DFT results

We ran PBE0-D3(BJ)/SMD//B3LYP-D4 on the reaction of aqueous HF with SiH(SiH₃)₂-H (a cluster model of silicon) that breaks the Si-H bond (3 additional explicit H₂O, etchant at 1 mol L⁻¹, associative reaction path) (remark: this method missed its lab check; the change with temperature is unreliable) and found that its log10 of the reaction rate per bond in 1/s from the Eyring equation at 80 °C with 1 M etchant is -0.9.
When w-Al₀.₈₃₃Mg₀.₀₈₃Ti₀.₀₈₃N with a 180° domain wall on (112̄0) ((11-20) armchair IDB, one 240-site random-alloy cell) is calculated with HSE06 on r2SCAN+rVV10 geometries (remark: not checked against measurements), the wall energy is 263 mJ/m² and the mean ΔE_DW,mig (flat wall, single step) is 234 mJ/m².